Computed values

With rSCAN, we obtain for Ni5AgSn2 [Amm2] a calculated band gap of 0.00 eV.